Computed values

Formula  Case  Functional  Remark  Transition level above valence band (0/-1) [eV]  Transition level below conduction band (0/-1) [eV]
Si  defect pair of a substitutional gold impurity and a substitutional bismuth impurity, net spin 0 μB at charge 0 and 1 μB at charge -1  DFT (r2SCAN)  the spin is unsure; this method missed its lab check  0.53  0.25